hybrid DFT (HSE06) predicts that a Pb atom occupying a Mg lattice site (PbMg) in MgO (total spin moment of 1 μB in the +1 charge state and 0 μB in the 0 charge state) (remark: such values missed their lab check) has a relaxation energy (charge +1, from the geometry of charge 0) of 1.15 eV, a Huang Rhys factor (charge +1, from the geometry of charge 0) of 14, an effective phonon energy (charge +1, along the +1/0 configuration coordinate) of 76 meV, a relaxation energy (charge 0, from the geometry of charge +1) of 1.23 eV, a Huang Rhys factor (charge 0, from the geometry of charge +1) of 15 and an effective phonon energy (charge 0, along the +1/0 configuration coordinate) of 79 meV.